compound & system & functional & remark & result \\
\hline
Si dangling bond (backed by three C) with added NH2 near the interface of nitrided SiO2 on the polar faces of 4H-SiC & 0.7 Å into the 4H-SiC from interface 1, the Si face, (0001), of 4H-SiC against nitrided SiO2 & HISS & one site in one model; the site was built around H, so may be tight; a lower structure may be missing; its depth differs with its charge; not checked against measurements & passivation reaction energy (negative if exothermic) exchanging atoms with N2 molecules and H2 molecules (Fermi level at mid-gap of 4H-SiC) -3.21 eV; passivation reaction energy (negative if exothermic) from NH3, releasing 1/2 H2 (Fermi level at mid-gap of 4H-SiC) -1.98 eV \\
an O vacancy with added NH near the interface of amorphous Al2O3 on amorphous SiO2 & 0.6 Å into the amorphous Al2O3 from interface 1 & HISS & one site in one model; a lower structure may be missing; not checked against measurements & passivation reaction energy (negative if exothermic) exchanging atoms with N2 molecules and H2 molecules (Fermi level at mid-gap of amorphous Al2O3) -2.59 eV; passivation reaction energy (negative if exothermic) from NH3, releasing H2 (Fermi level at mid-gap of amorphous Al2O3) -1.36 eV \\
Ga dangling bond with three N back-bonds and added NH$_2$ near the Si$_3$N$_4$ interface on the polar faces of GaN & 0.6 Å into the GaN from interface 1, the Ga face, (0001), of GaN against Si3N4 & DFT-HSE06 & one site in one model; the site was built around H, so may be tight; a lower structure may be missing; its depth differs with its charge; not checked against measurements & passivation reaction energy (negative if exothermic) exchanging atoms with N2 molecules and H2 molecules (Fermi level at mid-gap of GaN) -0.27 eV; passivation reaction energy (negative if exothermic) from NH3, releasing 1/2 H2 (Fermi level at mid-gap of GaN) 0.84 eV \\